First-principles data

| crystal | case | functional | remark | IR intensity per cell with the field normal to the surface [km/mol] |
|---|---|---|---|---|
| (0001) surface of β-Si3N4 bearing 6.0 NH2 and 6.0 NH per square nanometer | band of the wag of NH2 bonded to Hf and Si (one mode per cell) at the reacting site after the step N-H* + Hf(NMe2)4 → N-Hf(NMe2)3* + HNMe2, 1.5 nm² supercell | DFT (PBEsol) | not checked against measurements; the product may have lower forms | 20 |
| chlorine-covered 2×1 silicon (001) surface | band of the Ge-Si stretch of Si bonded to three Cl and Ge (mixed with the skeletal bend at Si bonded to three Cl and Ge; symmetric Si-Cl stretch of Cl bonded to Si; one mode per cell) at the reacting site after the step SiCl2(g) + Cl* → SiCl3* (at a surface Ge atom next to Si), 2.4 nm² supercell | r²SCAN+rVV10 | not checked against measurements; this method's intensities are noisy on Si and Ge, and weak ones by twofold or more; the product may have lower forms | 0.5 |
| a-SiO2 (4.1 OH/nm²) | band of the Si-C stretch of CH2 bonded to C and Si (mixed with the skeletal bend at Si bonded to C, two Cl and O; one mode per cell) at the reacting site after the step O-H* + Si(nPr)Cl3 → O-Si(nPr)Cl2* + HCl, 1.5 nm² supercell | r²SCAN+rVV10 | not checked against measurements; one small patch, and a learned potential made the glass; the product may have lower forms | 2.8 |